Relaxed structures from a DFT study of S on C's site next to vanadium (V, which isn't a vacancy) on Si's site in SiC (P63mc); 4H polytype

They can include metastable forms, forms that only their symmetry keeps from distorting, and reference structures, such as a clean host or a free molecule. Many lattices were held, and may come from another functional. Learned potentials proposed many of the starting structures, and made any amorphous part.

A supercell with the defect (47 C, 1 S, 47 Si and 1 V atoms, charge +1, net moment 2 μB), relaxed in r2SCAN:
96
Lattice="9.2337 5.3311 0 -9.2337 5.3311 0 0 5.3311 10.0772" pbc="T T T"
S -1.537 2.666 1.725
C 1.575 2.667 1.882
C -6.152 5.328 1.884
C 3.074 5.327 1.884
C 6.141 5.299 1.89
C -3.097 5.363 1.89
C 0.018 5.364 1.89
C -4.615 7.995 1.888
C -1.539 8.003 1.891
C 1.537 7.995 1.889
C 4.581 7.998 1.883
C 0.016 10.629 1.89
Si -4.624 4.445 2.526
Si 1.547 4.445 2.526
Si 4.595 4.42 2.523
Si -6.125 7.098 2.52
Si -3.082 7.141 2.534
Si 0.005 7.141 2.533
Si 3.049 7.098 2.52
Si -1.538 9.763 2.539
Si 1.562 9.75 2.524
Si 0.197 1.666 2.578
Si -1.539 4.666 2.581
Si 5.962 6.998 2.578
C 1.544 4.439 4.41
C -1.538 4.457 4.42
C -6.153 7.102 4.408
C -3.072 7.114 4.434
C -0.003 7.114 4.434
C 3.078 7.101 4.408
C 6.144 7.104 4.415
C -4.619 9.769 4.413
C -1.537 9.768 4.436
C 1.544 9.769 4.413
C 4.614 9.77 4.41
C 0.015 12.434 4.416
Si -3.097 5.334 5.045
Si 0.02 5.334 5.045
Si 3.08 5.33 5.043
Si -7.678 8.002 5.049
Si -4.625 7.994 5.039
Si 1.549 7.994 5.039
Si 4.602 8.002 5.048
Si 7.696 7.998 5.025
Si -3.083 10.654 5.046
Si 0.007 10.655 5.046
Si 3.077 10.661 5.044
Si -1.538 7.996 5.091
C 0.017 5.317 6.91
C -4.638 7.99 6.909
C 1.56 7.99 6.909
C 4.615 7.996 6.921
C 6.139 10.648 6.909
C -6.156 10.662 6.927
C -3.084 10.682 6.91
C 0.006 10.683 6.91
C 3.077 10.662 6.927
C -1.539 13.328 6.909
C 1.541 13.328 6.922
C -1.539 7.996 7.035
Si -1.54 6.136 7.543
Si -3.152 8.927 7.545
Si 0.074 8.928 7.545
Si -1.54 11.553 7.549
Si 1.541 6.221 7.554
Si -6.166 8.888 7.559
Si 3.086 8.888 7.559
Si 6.15 8.876 7.553
Si -4.625 11.56 7.558
Si 1.546 11.56 7.558
Si 4.614 11.551 7.554
Si 0.004 14.207 7.554
C -1.539 6.02 9.386
C 6.145 8.858 9.448
C -3.248 8.986 9.389
C 0.173 8.989 9.387
C -1.539 11.552 9.447
C 0.009 14.19 9.449
C 1.534 6.223 9.45
V -1.538 7.996 9.51
C -6.184 8.891 9.452
C 3.106 8.891 9.451
C -4.635 11.574 9.451
C 1.557 11.576 9.451
C 4.621 11.553 9.45
Si -4.648 8.006 10.06
Si 1.571 8.006 10.059
Si 4.617 7.997 10.069
Si 6.147 10.63 10.061
Si -6.158 10.664 10.065
Si -3.1 10.689 10.061
Si 0.023 10.69 10.061
Si 3.081 10.664 10.064
Si -1.539 13.328 10.066
Si 1.538 13.329 10.069
Si 0.008 15.961 10.061

A supercell with the defect (47 C, 1 S, 47 Si and 1 V atoms, charge +1, net moment 2 μB), relaxed in HSE06:
96
Lattice="9.2337 5.3311 0 -9.2337 5.3311 0 0 5.3311 10.0772" pbc="T T T"
S -1.537 2.665 1.739
C 1.575 2.667 1.882
C -6.152 5.328 1.884
C 3.074 5.327 1.884
C 6.141 5.298 1.889
C -3.097 5.364 1.89
C 0.019 5.364 1.89
C -4.615 7.995 1.888
C -1.539 8.002 1.891
C 1.537 7.995 1.889
C 4.581 7.998 1.882
C 0.016 10.628 1.889
Si -4.624 4.445 2.526
Si 1.547 4.445 2.526
Si 4.595 4.419 2.523
Si -6.125 7.098 2.52
Si -3.082 7.141 2.534
Si 0.005 7.141 2.534
Si 3.049 7.098 2.52
Si 1.563 9.75 2.523
Si -1.538 9.762 2.54
Si 0.202 1.663 2.579
Si -1.538 4.671 2.582
Si 5.957 6.995 2.579
C 1.544 4.438 4.41
C -1.538 4.457 4.421
C -6.154 7.101 4.408
C -3.072 7.114 4.434
C -0.003 7.114 4.434
C 3.079 7.101 4.407
C 6.144 7.104 4.416
C -4.619 9.769 4.413
C -1.538 9.767 4.437
C 1.544 9.769 4.413
C 4.614 9.77 4.41
C 0.015 12.434 4.416
Si -3.097 5.334 5.045
Si 0.02 5.334 5.045
Si 3.08 5.33 5.043
Si -7.678 8.001 5.049
Si -4.625 7.994 5.038
Si 1.549 7.994 5.038
Si 4.601 8.001 5.048
Si 7.696 7.998 5.024
Si -3.083 10.654 5.045
Si 0.007 10.654 5.045
Si 3.077 10.661 5.043
Si -1.538 7.996 5.093
C 0.017 5.317 6.91
C -4.639 7.99 6.909
C 1.561 7.99 6.908
C 4.615 7.996 6.922
C 6.138 10.647 6.909
C -6.156 10.662 6.927
C -3.084 10.683 6.91
C 0.006 10.684 6.91
C 3.077 10.662 6.927
C -1.539 13.329 6.909
C 1.541 13.328 6.923
C -1.539 7.997 7.037
Si -1.54 6.135 7.542
Si -3.154 8.928 7.544
Si 0.076 8.929 7.544
Si -1.54 11.553 7.55
Si 1.541 6.221 7.554
Si -6.166 8.888 7.559
Si 3.086 8.888 7.559
Si 6.15 8.876 7.554
Si -4.625 11.56 7.558
Si 1.546 11.56 7.559
Si 4.614 11.552 7.555
Si 0.004 14.207 7.554
C -1.539 6.021 9.385
C 6.145 8.858 9.448
C -3.249 8.987 9.388
C 0.173 8.989 9.386
C -1.539 11.552 9.447
C 0.009 14.19 9.449
C 1.534 6.223 9.45
V -1.538 7.997 9.512
C -6.185 8.892 9.452
C 3.107 8.891 9.451
C -4.636 11.575 9.451
C 1.558 11.577 9.451
C 4.621 11.554 9.45
Si -4.649 8.007 10.057
Si 1.572 8.007 10.056
Si 4.618 7.997 10.068
Si 6.148 10.628 10.059
Si -6.158 10.664 10.064
Si -3.102 10.689 10.059
Si 0.025 10.691 10.059
Si 3.081 10.664 10.063
Si -1.539 13.327 10.066
Si 1.537 13.329 10.069
Si 0.008 15.96 10.059

A supercell with the defect (47 C, 1 S, 47 Si and 1 V atoms, charge +1, net moment 2 μB), relaxed in PBEsol:
96
Lattice="9.2337 5.3311 0 -9.2337 5.3311 0 0 5.3311 10.0772" pbc="T T T"
S -1.537 2.666 1.675
C 1.575 2.669 1.882
C -6.153 5.328 1.884
C 3.075 5.328 1.883
C 6.143 5.298 1.891
C -3.098 5.363 1.891
C 0.02 5.363 1.891
C -4.615 7.995 1.889
C -1.539 8.002 1.891
C 1.536 7.995 1.89
C 4.581 8 1.883
C 0.014 10.629 1.891
Si -4.624 4.445 2.526
Si 1.547 4.445 2.526
Si 4.595 4.421 2.524
Si -6.127 7.098 2.521
Si -3.081 7.14 2.535
Si 0.004 7.14 2.535
Si 3.05 7.098 2.521
Si -1.538 9.762 2.54
Si 1.562 9.752 2.525
Si 0.19 1.67 2.575
Si -1.539 4.657 2.577
Si 5.969 7.003 2.574
C 1.545 4.439 4.41
C -1.538 4.453 4.42
C -6.154 7.102 4.409
C -3.071 7.114 4.435
C -0.004 7.114 4.435
C 3.079 7.101 4.408
C 6.148 7.106 4.415
C -4.618 9.77 4.414
C -1.537 9.766 4.438
C 1.544 9.77 4.414
C 4.614 9.77 4.41
C 0.013 12.436 4.416
Si -3.096 5.333 5.044
Si 0.02 5.333 5.043
Si 3.08 5.33 5.044
Si -7.679 8.002 5.048
Si -4.625 7.994 5.038
Si 1.549 7.994 5.038
Si 4.603 8.002 5.048
Si 7.696 7.998 5.026
Si -3.082 10.656 5.044
Si 0.007 10.656 5.044
Si 3.077 10.661 5.044
Si -1.538 7.996 5.096
C 0.017 5.317 6.91
C -4.638 7.989 6.91
C 1.56 7.989 6.91
C 4.615 7.996 6.922
C 6.138 10.648 6.91
C -6.156 10.661 6.928
C -3.083 10.683 6.911
C 0.005 10.684 6.911
C 3.077 10.661 6.928
C -1.539 13.329 6.91
C 1.54 13.328 6.924
C -1.538 7.996 7.04
Si -1.54 6.137 7.543
Si -3.152 8.927 7.545
Si 0.073 8.928 7.545
Si 1.54 6.22 7.556
Si -6.165 8.888 7.56
Si 3.085 8.888 7.56
Si 6.15 8.877 7.554
Si -4.625 11.559 7.559
Si -1.54 11.554 7.552
Si 1.545 11.56 7.559
Si 4.613 11.551 7.556
Si 0.004 14.208 7.555
C -1.539 6.031 9.391
C 6.145 8.861 9.449
C -3.237 8.981 9.395
C 0.162 8.984 9.393
C -1.539 11.555 9.449
C 0.008 14.194 9.449
C 1.535 6.222 9.451
V -1.539 7.996 9.478
C -6.181 8.89 9.452
C 3.103 8.89 9.451
C -4.633 11.571 9.451
C 1.555 11.575 9.451
C 4.619 11.553 9.451
Si 1.569 8.002 10.062
Si 4.617 7.997 10.07
Si 6.145 10.633 10.065
Si -6.156 10.663 10.066
Si -3.096 10.69 10.065
Si 0.019 10.692 10.065
Si 3.079 10.663 10.065
Si -1.539 13.33 10.068
Si 1.537 13.329 10.07
Si 4.587 13.333 10.063
Si 0.011 15.964 10.065

A supercell with the defect (47 C, 1 S, 47 Si and 1 V atoms, charge +1, net moment 2 μB), relaxed in RPBE:
96
Lattice="9.2337 5.3311 0 -9.2337 5.3311 0 0 5.3311 10.0772" pbc="T T T"
S -1.537 2.666 1.7
C 1.575 2.669 1.882
C -6.153 5.328 1.884
C 3.075 5.328 1.883
C 6.143 5.298 1.89
C -3.099 5.363 1.89
C 0.02 5.364 1.89
C -4.615 7.995 1.889
C -1.539 8.002 1.89
C 1.536 7.995 1.889
C 4.581 8 1.882
C 0.014 10.628 1.89
Si -4.624 4.445 2.526
Si 1.547 4.445 2.526
Si 4.595 4.421 2.524
Si -6.127 7.098 2.521
Si -3.081 7.141 2.535
Si 0.004 7.14 2.535
Si 3.05 7.098 2.521
Si -1.538 9.762 2.54
Si 1.562 9.751 2.525
Si 0.194 1.668 2.577
Si -1.539 4.662 2.58
Si 5.965 7 2.577
C 1.545 4.438 4.41
C -1.538 4.454 4.421
C -6.154 7.101 4.408
C -3.071 7.114 4.435
C -0.004 7.114 4.434
C 3.079 7.101 4.408
C 6.147 7.106 4.416
C -4.619 9.77 4.414
C -1.537 9.767 4.437
C 1.544 9.77 4.414
C 4.614 9.77 4.41
C 0.013 12.436 4.417
Si -3.097 5.334 5.044
Si 0.02 5.334 5.044
Si 3.08 5.33 5.044
Si -7.678 8.002 5.048
Si -4.625 7.994 5.037
Si 1.549 7.994 5.038
Si 4.603 8.002 5.048
Si 7.696 7.998 5.026
Si -3.082 10.655 5.044
Si 0.007 10.655 5.044
Si 3.077 10.661 5.044
Si -1.538 7.996 5.094
C 0.018 5.317 6.91
C -4.638 7.989 6.909
C 1.561 7.989 6.909
C 4.615 7.996 6.922
C 6.137 10.648 6.909
C -6.155 10.661 6.927
C -3.083 10.684 6.91
C 0.005 10.684 6.91
C 3.077 10.661 6.928
C -1.539 13.329 6.91
C 1.54 13.328 6.923
C -1.539 7.996 7.035
Si -1.54 6.136 7.541
Si -3.152 8.927 7.543
Si 0.074 8.929 7.543
Si 1.54 6.221 7.555
Si -6.165 8.888 7.56
Si 3.086 8.888 7.56
Si 6.15 8.876 7.554
Si -4.625 11.559 7.559
Si -1.54 11.554 7.551
Si 1.545 11.56 7.559
Si 4.614 11.551 7.556
Si 0.004 14.208 7.555
C -1.539 6.022 9.389
C 6.145 8.859 9.448
C -3.245 8.985 9.392
C 0.17 8.988 9.39
C -1.539 11.553 9.448
C 0.009 14.191 9.449
C 1.534 6.222 9.451
V -1.539 7.996 9.491
C -6.183 8.891 9.452
C 3.105 8.891 9.451
C -4.634 11.573 9.451
C 1.556 11.576 9.451
C 4.62 11.553 9.451
Si 1.571 8.003 10.06
Si 4.617 7.997 10.07
Si 6.145 10.631 10.063
Si -6.157 10.663 10.065
Si -3.098 10.691 10.064
Si 0.021 10.693 10.063
Si 3.08 10.663 10.064
Si -1.539 13.329 10.067
Si 1.537 13.329 10.07
Si 4.585 13.335 10.062
Si 0.011 15.962 10.064
